DFT results

Within OFR2, Hf4Ru3Zn [P4/mmm] (at 8 gigapascals) is found to have a calculated Eg of 0.00 eV.
C14H14Cl2N2O4Pt [C2/c] (at 4.5 gigapascals) was studied in LDA, where its calculated Eg equals 1.99 eV.
KSbI4 [C2/m] (+1.5% biaxial strain in the (100) plane) was studied in optB88-vdW, where its calculated Eg equals 1.44 eV.
MgScAlTe4 [I-4] (uniaxially strained by -1% along [110]) was studied in PBEsol, where its calculated Eg equals 1.24 eV.
Within r2SCAN+rVV10, Co4AgNi [P-6m2] is found to have a calculated Eg of 0.00 eV.
TaPt5 [P-62m] was studied in r2SCAN, where its calculated Eg equals 0.00 eV.
Within PBEsol+D3(BJ), C2H6Hg [P21/c] (at 1 GPa) is found to have a calculated Eg of 3.95 eV.
Pt2VTeSe5 [Cm] was studied in PBEsol+DMFT, where its calculated Eg equals 0.00 eV.
Within LDA, Rh3Cu2Ag2 [Amm2] is found to have a calculated Eg of 0.00 eV.
Within r2SCAN, Y3Co3Ge [Cmcm] is found to have a calculated Eg of 0.00 eV.
Pb2MnNSb [P4/mmm] (at the lattice parameters of Pb2CaNSb) was studied in PBEsol, where its calculated Eg equals 0.00 eV.
ordered Cd0.4Zn0.6Se0.6Te0.4 [R3m] (at 0.5 gigapascals) was studied in GW (G₀W₀@r2SCAN), where its calculated Eg equals 1.01 eV.
Within HSE06, Cu2CdGeSeS3 [P1] (P1 chemical order, 67% hetero-pairs) is found to have a calculated Eg of 1.62 eV.
Within DD-RSH-CAM, LiZrRhPb [F-43m] is found to have a calculated Eg of 1.42 eV.
MgPb3Sn2S6 [P3m1] was studied in HSE06, where its calculated Eg equals 0.33 eV.
CoNi [Pmma] (at 10 gigapascals) was studied in HSE06, where its calculated Eg equals 0.00 eV.